Ti4CoAg [P4/mmm] | MACE-MPA-0 (machine-learned potential) | bulk modulus: 142 GPa
L12 TiCo₃ [Pm3̄m], ε_biax = +1.5% in the (110) plane | PBEsol | density of states within about 0.2 eV of the Fermi level: 1.222 states/eV per atom | mean Fermi velocity: 2.308 10⁵ m/s | spin polarisation near the Fermi level: -60.84 % | largest spin moment on one atom: 1.086 μB | energy relative to the unstrained cell: 4.670 meV/atom | mean in-plane stress, positive in tension: 5.561 GPa